DFT (PBEsol) predicts that a neutral Pb-on-Se antisite in Li2PbGeSe4 in I-42m (32-atom cell) has an average outward breathing displacement of the defect's nearest neighbours of 0.603 Å and a largest displacement of a host atom of 1.175 Å.

r2SCAN meta-GGA predicts that a neutral Co-on-Ti antisite (next to 1 Co, 5 Cu and 8 Ti) in Ti4RuCoCu2 in P4mm, No. 99 (32-atom cell) has an average outward breathing displacement of the defect's nearest neighbours of -0.052 Å and a largest displacement of a host atom of 0.178 Å.

r2SCAN meta-GGA gives a neutral Ba-on-In antisite (4-fold site) in BaAuIn3 in I4mm, No. 107 (25-atom cell) an average outward breathing displacement of the defect's nearest neighbours of 0.242 Å and a largest displacement of a host atom of 0.473 Å.

r2SCAN meta-GGA gives a neutral Ge-on-Au antisite in CaAuZn2Ge in I4mm, No. 107 (25-atom cell) an average outward breathing displacement of the defect's nearest neighbours of -0.003 Å and a largest displacement of a host atom of 0.072 Å.

r2SCAN meta-GGA predicts that a neutral Se monovacancy in Sc3Bi2Se in C2/m, No. 12 (36-atom cell) has an average outward breathing displacement of the defect's nearest neighbours of 0.081 Å and a largest displacement of a host atom of 0.109 Å.

r2SCAN meta-GGA predicts that a neutral Si monovacancy (site 4 of 4) in ordered Sn0.125Si0.875C in C2, No. 5 (48-atom cell) has an average outward breathing displacement of the defect's nearest neighbours of 0.207 Å and a largest displacement of a host atom of 0.226 Å.

r2SCAN meta-GGA gives a neutral Zn monovacancy in ordered Mg0.25Zn0.75Se in P-43m, No. 215 (32-atom cell) an average outward breathing displacement of the defect's nearest neighbours of -0.066 Å and a largest displacement of a host atom of 0.119 Å.

r2SCAN meta-GGA predicts that a neutral Cd vacancy (site 1 of 2) in Cd3Zn2S5 in Imm2 (30-atom cell) has an average outward breathing displacement of the defect's nearest neighbours of -0.131 Å and a largest displacement of a host atom of 0.157 Å.

r2SCAN+D3(BJ) gives a neutral I monovacancy (site 3 of 4) in ZrI4 in C2/c, No. 15 (40-atom cell) an average outward breathing displacement of the defect's nearest neighbours of 0.387 Å and a largest displacement of a host atom of 0.506 Å.

r2SCAN meta-GGA predicts that a neutral Pt monovacancy (site 2 of 4) in Ca2Pt7GaSi3 in I-4m2, No. 119 (26-atom cell) has an average outward breathing displacement of the defect's nearest neighbours of 0.040 Å and a largest displacement of a host atom of 0.064 Å.

r2SCAN meta-GGA gives a neutral Sr monovacancy (site 2 of 2) in Sr3Al2MoO9 in P-3m1, No. 164 (45-atom cell) an average outward breathing displacement of the defect's nearest neighbours of 0.034 Å and a largest displacement of a host atom of 0.087 Å.

r2SCAN meta-GGA gives a neutral Co-on-Nb antisite in Nb2Co3Cu in R-3m, No. 166 (24-atom cell) an average outward breathing displacement of the defect's nearest neighbours of -0.043 Å and a largest displacement of a host atom of 0.179 Å.